First-principles data

* PdIn2 (I4/mcm): SevenNet-l3i5 (machine-learned potential) Hill shear modulus 15.88 GPa, Hill-averaged Young's modulus 44.08 GPa, stiffness matrix element C11 94.98 GPa, stiffness matrix element C12 69.77 GPa, stiffness matrix element C13 48.58 GPa, stiffness matrix element C33 78.93 GPa
* orthorhombic V5Pt (#65): DFT-r2SCAN ρ 9.254 g cm⁻³, mean nearest-neighbour distance 2.521 Å, a-axis lattice constant 4.327 Å, lattice constant b 12.32 Å, cell parameter along the c axis 3.027 Å, average Pt-site bond length (14 nearest neighbors) 2.787 Å